r²SCAN gives Mo3S4Se2 (space group P3m1) (on the lattice of Zr3S4Se2) a computed Eg of 0.00 eV.
HSEsol predicts that Ti2Sn (space group P-62m) has a computed Eg of 0.00 eV.
LDA gives PbB2ZrS5O (space group P1) a computed Eg of 1.27 eV.
Experiment gives In2O3 (Ia-3) an optical gap of 3.7 eV. r²SCAN gives indium(III) oxide (space group C2/m) a computed Eg of 1.19 eV.
HSE06 predicts that TiGeTe (space group P4/nmm) (on the lattice of HfGeTe) has a computed Eg of 0.00 eV.
r²SCAN predicts that Cu2CdGeS2Te2 (space group Fmm2) (same cell size and shape as Cu2CdSnS2Te2) (remark: doubtful: the gap is so narrow that the bands may be crossed or inverted) has a computed Eg of 0.07 eV.
In the lab, unstrained GaN (2H, P63mc) shows a band gap of 3.44 eV (direct). TM gives wurtzite GaN (space group P63mc) (+2% biaxial strain in the (10-10) plane, other dimensions held) a computed Eg of 1.53 eV.
DD-r2SCANH gives ordered AlP0.5As0.5 (space group P3m1) a computed Eg of 2.62 eV.